Calculated properties

BiAuOSe [Cmme] / r2SCAN+SOC / average DOS within approximately ±0.2 eV of the Fermi level: 0.028 states/eV per atom
NaBaSF [P4/nmm], uniaxial strain ε = +1.2% along [001] / DFT-LDA / theoretical bandgap energy: 2.99 eV
TaCr₂ [I4₁/amd] / MS-PBEl / average DOS within approximately ±0.4 eV of the Fermi level: 0.965 states/eV per atom
NbW₃S₂Se₆ [P3m1] / r2SCAN+D3(BJ)+SOC / heat of formation: -0.76 eV per atom